First-principles data

compound, system, theory, slab HOMO energy vs. vacuum before reaction [eV], lowest unoccupied eigenvalue of the slab prior to the step (E_vac = 0) [eV], surface-normal dipole of the simulation cell at the TS minus that of the surface before reaction (positive outwards) [e Å]
"hydroxylated α-cristobalite SiO2(101) (single silanols, 4.9 OH/nm²)", "reaction O-SiH(NMe2)2* + H2O → O-Si(NMe2)2(OH)* + H2 (co-reactant's ligand exchange; following O-H* + SiH(NMe2)3 → O-SiH(NMe2)2* + HNMe2; the grafted Si is bonded to one O of the surface), computational cell spanning 1.63 nm^2", r²SCAN+rVV10, -5.45, -1.02, 0.00